Computed values

At the MACE-MPA-0 (machine-learned potential) level, a Cr_{Fe} center (8-fold site) in Fe5Al6 intermetallic [C2/m] (1 out of 15) shows a substitution energy of 0.96 eV.
According to DFT-PBEsol, Ag substituting for Pd (11-fold site) in BaPd4B [Pnma] (1 in 16) has a substitution energy of 0.55 eV.
At the SCAN+rVV10 level, a K_{Sr} center (next to 12 Al, 3 Ca and 1 Sr) in Sr3CaAl8 intermetallic [R3m] (1 out of 12) (remark: doubtful: it includes the strain energy of another functional's geometry) shows a substitution energy of 1.37 eV.
According to DFT-r2SCAN, a Fe_{Sn} center in Cu3Sn intermetallic [P6_3/mmc] (1 out of 6) has a substitution energy of 0.82 eV.
At the DFT-r2SCAN level, an Al_{Ni} center in nickel cobalt oxide [I4_1/amd] (1 out of 4) (remark: doubtful: it includes the strain energy of another functional's geometry) shows a substitution energy of -1.15 eV.
At the rVV10 level, a W_{Ca} center in K2NiF4-type calcium orthosilicate (1 out of 10) (remark: doubtful: it includes the strain energy of another functional's geometry) shows a substitution energy of 9.35 eV.
At the PET-OMat-S (machine-learned potential) level, a Zr_{Sr} center in Sr2HfAlO6 (strontium hafnium aluminum oxide) [Fm-3m] (1 out of 8) shows a substitution energy of -3.58 eV.
At the BLYP level, a Sb_{Si} center (next to 6 Si) in GeSi7 [R-3m] (1 out of 28) (remark: doubtful: it includes the strain energy of another functional's geometry) shows a substitution energy of 0.17 eV.
At the DFT-r2SCAN level, an As_{Au} center in B11 AuTi (1 out of 16) shows a substitution energy of 0.01 eV.
According to BEEF-vdW, a Bi_{Mg} center in MgV2O4 (magnesium vanadium oxide) [I4_1/amd] (1 out of 4) (remark: not the ground state; doubtful: it includes the strain energy of another functional's geometry) has a substitution energy of 5.30 eV.
At the mBEEF level, a Pb_{Sn} center in Sn2Hf3S2Se8 [P-3m1] (1 out of 6) (remark: doubtful: it includes the strain energy of another functional's geometry) shows a substitution energy of 1.20 eV.
At the DFT-HSE06 level, Sn substituting for Al (next to 4 Rh and 4 Ru) in Ru3RhAl4 [P4/mmm] (1 in 16) shows a substitution energy of 1.24 eV.
At the DFT-PBEsol level, Au substituting for Ag in PtAgBi6 [R-3] (1 in 4) shows a substitution energy of -0.47 eV.
According to DFT-r2SCAN, a Na_{Rb} center in RbICl [P-1] (1 out of 10) (remark: doubtful: it includes the strain energy of another functional's geometry) has a substitution energy of 0.61 eV.
According to r2SCAN+rVV10, a N_{O} center in Sr2ScRuO6 (strontium scandium ruthenium oxide) [R-3] (1 out of 18) (remark: not the ground state; doubtful: it includes the strain energy of another functional's geometry) has a substitution energy of 4.20 eV.
At the SevenNet-0 (machine-learned potential) level, a Tl_{Al} center (site 2 of 4) in ScHf3Al8 intermetallic [Cm] (1 out of 24) shows a substitution energy of 1.84 eV.
At the SOGGA level, P substituting for Se in Ba3In2O5Se [P4/mmm] (1 in 4) (remark: doubtful: it includes the strain energy of another functional's geometry) shows a substitution energy of 3.02 eV.
According to r2SCAN+SOC, an As_{Ge} center in Y4Ge2N [I4/mmm] (1 out of 10) (remark: doubtful: it includes the strain energy of another functional's geometry) has a substitution energy of -0.76 eV.
According to DFT-r2SCAN, Sb substituting for Si (site 1 of 2) in Ti2SiMoC4 [P3m1] (1 in 6) has a substitution energy of 2.09 eV.
According to MACE-MPA-0 (machine-learned potential), an Al_{Ni} center in TiNiP (titanium nickel phosphide) [Pnma] (1 out of 8) has a substitution energy of 1.50 eV.
According to DFT-PBEsol, a Cd_{Si} center in D88 Zr5Si3 (1 out of 12) has a substitution energy of 2.60 eV.
According to DFT-HSE06, a Cd_{In} center in La6In2C (lanthanum indium carbide) [Fm-3m] (1 out of 8) (remark: doubtful: the cells may differ in a second way, such as a distortion that only some of them made, so their differences needn't come from the stated change) has a substitution energy of 0.85 eV.
According to DFT-PBEsol, a Cu_{Si} center in B20 cobalt monosilicide (1 out of 16) (remark: doubtful) has a substitution energy of 2.04 eV.
According to DFT-HSE06, a Bi_{Hf} center in Co2HfSi2 (cobalt hafnium silicide) [I4/mmm] (1 out of 5) (remark: doubtful: it includes the strain energy of another functional's geometry) has a substitution energy of 4.84 eV.
At the DFT-HSE06 level, Mn substituting for Co (site 3 of 3) in IrCo7Si8 [R3] (1 in 14) (remark: doubtful: it includes the strain energy of another functional's geometry) shows a substitution energy of 1.68 eV.
According to MS-PBEl, an In_{Nb} center in double perovskite strontium aluminum niobate (1 out of 4) (remark: doubtful: it includes the strain energy of another functional's geometry) has a substitution energy of 8.75 eV.
At the BEEF-vdW level, a Br_{I} center (5-fold site) in caesium calcium iodide [Cmcm] (1 out of 18) (remark: doubtful: it includes the strain energy of another functional's geometry) shows a substitution energy of -0.51 eV.
At the DFT (LDA) level, As substituting for Ge (4-fold site) in Sr2AgGa4Ge3 [C222] (1 in 9) (remark: doubtful: it includes the strain energy of another functional's geometry) shows a substitution energy of 0.00 eV.
At the DFT (LDA) level, Y substituting for Sn in Ca2SnO4 [Pbam] (1 in 4) (remark: doubtful: it includes the strain energy of another functional's geometry) shows a substitution energy of -2.12 eV.
According to SevenNet-l3i5+D3(BJ) (machine-learned potential), a Si_{Cd} center in Sr2PbO4-type dicadmium stannate (1 out of 8) has a substitution energy of -0.38 eV.
According to PET-OMat-S+D3(BJ) (machine-learned potential), Cr substituting for Sn in L12 Pd3Sn [Pm-3m] (1 in 8) has a substitution energy of 2.34 eV.
At the DFT (LDA) level, Fe substituting for Mo (site 1 of 2) in WMoSeTe3 [P3m1] (1 in 6) (remark: doubtful: it includes the strain energy of another functional's geometry) shows a substitution energy of 1.68 eV.